Computed values

cubic gallium(III) arsenide, substitutional chromium on the gallium site, charge 0, spin 3/2, about C3v symmetry, nucleus: As with 4 Ga at 2.45 to 2.46 Å, 6.18 Å from the atom with the most spin, mean of 6 alike by PBEsol on HSE06 geometries (remark: rough, as it's sensitive to the k-mesh) -> quadrupole coupling eQVzz/h of ⁷⁵As -10.6 MHz